{"formula": "Si(110), with one H on each top Si atom, after adsorbing 3.2 HCl per nm²", "case": "1.25 nm² cell", "xc": "r2SCAN+rVV10", "remark": "a rebuilt layer, which a real surface needn't reach; from a provisional projection", "ICOHP prior to modification, averaged over the intact Si–Si back bonds of a lifted surface Si that ends up bound to 2 added Cl [eV]": -5.58, "post-modification mean ICOHP of intact back-bonds to Si, for lifted surface Si bonded to 2 added Cl [eV]": -5.59}